r2SCAN+rVV10 run on fluorinated (111) facet of bixbyite-structured In2O3 carrying 3.4 bridging fluorine atoms per square nanometer, after taking up 0.6 HF per square nanometer, surface area of 1.78 nm² per cell (remark: from a provisional projection) finished: F-In ICOHP (avg.), added F attached to 3 In = -2.07 eV, mean F-In bond order (ICOBI) for added F bonded to 3 In = 0.23